{"formula": "(100)-oriented Ta5MoC6 surface", "sg": "C2/m", "case": "d_slab = 4.7 Å", "xc": "PBEsol", "work function [eV]": 4.33}
{"formula": "Zr2TaC2N", "sg": "I4/mmm", "case": "(001) surface, 6.8 Å film", "xc": "PBEsol", "work function [eV]": 3.14}